First-principles data

According to HSE03, SnGe3SSe3 (Pm) has a calculated band gap Eg of 1.11 eV.